First-principles data

Within DD-PBE0 on HSE06 geometries, the Be-Mg pair (Be_C–Mg_C) in cubic diamond (carbon) (charge +1, spin 1/2, about Cs symmetry, nucleus: Be with 6 C at 1.64 to 1.88 Å and 1 Mg at 1.91 Å, part of the defect, 3.51 Å from the atom with the most spin) is found to have an isotropic hyperfine coupling constant for ⁹Be of 0.23 MHz, a ⁹Be anisotropic hyperfine parameter b (A∥ = a + 2b) of 0.28 MHz, a quadrupole interaction constant eQV_zz/h for ⁹Be of 1.67 MHz and a net spin within the atom's Voronoi cell of 0.001 electrons.
The Be-vacancy pair (Be_Ga–V_Ga) in β-gallium oxide (charge -1, spin 1/2, on the Ga site with 4 O at a mean 1.84 Å and the Ga site with 6 O at a mean 2.00 Å, about C1 symmetry, nucleus: Be with 3 O at 1.54 to 1.61 Å, part of the defect, 4.51 Å from the atom with the most spin) was studied in r2SCAN on HSE06 geometries (remark: this charge is never the stable one; the ground state is unsure), where its isotropic hyperfine coupling constant for ⁹Be equals 0.02 MHz, its ⁹Be anisotropic hyperfine parameter b (A∥ = a + 2b) equals -0.18 MHz, its quadrupole interaction constant eQV_zz/h for ⁹Be equals 1.94 MHz and its net spin within the atom's Voronoi cell equals 0.000 electrons.